{"formula": "ordered Zr0.5Ti0.5", "sg": "Pm-3m", "case": "external pressure of 5 GPa", "xc": "DFT-PBE", "DOS within ~0.2 eV of EF [states/eV per atom]": 2.003, "Fermi-surface average of vF [10⁵ m/s]": 3.245}
{"formula": "ordered In0.25Ga0.75P", "sg": "R3m", "case": "(11-20) plane strained biaxially by +2.4%", "xc": "DFT-PBEsol", "strain along the (11-20) plane normal [%]": -1.263}
{"formula": "ordered Sc0.5Ga0.5N", "sg": "R-3m", "xc": "rev-vdW-DF2", "conduction-band effective mass [m0]": 0.52}
{"formula": "In6SbAs5", "sg": "P3m1", "case": "-3% uniaxial strain along [0001]", "xc": "PBE+D3(BJ)", "strain energy per atom [meV/atom]": 6.716, "uniaxial stress (tension positive) [GPa]": -2.389}